Simulation summary

bond-breaking step CH3CH2I* → CH2CH2I* + hydrogen adatom on rhodium (111) with a preadsorbed CH2CHCH2 density of 3.0 nm⁻², cell cross-section 1.01 nm^2 by RPBE//rev-vdW-DF2 (remark: the reactant is unbound in this method, so this means little) → activation energy (E_a) relative to the adsorbed reactant state 1.65 eV
CCHCHCHCO* dissociation into CHCHCHC* and CO* on Ir(100) by r2SCAN+rVV10//rev-vdW-DF2 (remark: the same calculation in rev-vdW-DF2 missed its lab check) → activation energy (E_a) relative to the adsorbed reactant state 0.16 eV
the reaction HCOOH* → CHOH* + O* on Mo(110) precovered with 1.7 C6H6 per nm², 1.75 nm² cell by rev-vdW-DF2 (remark: this method missed its lab check on clean surfaces' barriers; the barrier may be too high, as the path starts above the reactants' lowest state) → activation energy (E_a) relative to the adsorbed reactant state 0.45 eV, transition-state energy relative to the separately adsorbed products 1.51 eV
reaction Ru(MeCp)2* → Ru(cyclo[C(CH2)CHCHCHCH])(MeCp)* + H* on Ru(0001) precovered with 1.3 (MeCp) per nm², cell cross-section 1.59 nm^2 by rev-vdW-DF2 (remark: this method missed its lab check on clean surfaces' barriers) → activation energy (E_a) relative to the adsorbed reactant state 0.63 eV, E_TS(covered) − E_TS(clean), both relative to the gas phase 0.50 eV